Task: estimate the r²SCAN+D3(BJ) result for SnReS₃Se in #12.
Answer: mean distance from the Re site to its 6 nearest neighbours 2.434 Å

Q: What does r²SCAN+rVV10 give for Re4S2Te3Se3 in Pm?
A: The mean distance from the Re site to its 6 nearest neighbours is 2.573 Å.